Simulation summary

At the HSE level, Sc2FeGe4Sn2 in I4/mmm shows a formation enthalpy of -0.09 eV per atom.
At the HSE level, Sn2Si7C in R3m (remark: doubtful: it includes the strain energy of another functional's geometry) shows a formation enthalpy of 0.25 eV per atom.
According to vdW-DF-cx, Rh2VAl in Fm-3m (remark: doubtful: it includes the strain energy of another functional's geometry) has a formation enthalpy of -0.63 eV per atom.
At the SOGGA level, Co5Pd2Ni5 in C2/m (remark: doubtful: it includes the strain energy of another functional's geometry) shows a formation enthalpy of 0.04 eV per atom.